tetragonal SrZnCl4 (space group I41/a, no. 88) / r²SCAN+rVV10 / volumetric mass density: 3.28 g/cc / E_hull (compound itself excluded from the hull): -9 meV/atom / cohesion energy: 3.67 eV atom⁻¹
tetragonal ordered CuIn0.5Al0.5Se2 (space group I-4, no. 82) / r2SCAN / ΔH_f: -0.66 eV atom⁻¹
hexagonal YGaO3 (space group P63cm) / r2SCAN / largest eigenvalue of κ_lat (r2SCAN, phonon BTE, T = 300 K): 14.67 W/m·K
cubic MnPd12Bi3 (space group Im-3m, no. 229) / r2SCAN / volumetric mass density: 12.24 g/cc / E_hull (compound itself excluded from the hull): -2 meV/atom / cohesion energy: 3.98 eV atom⁻¹ / density of states at the Fermi level: 0.34 per eV per atom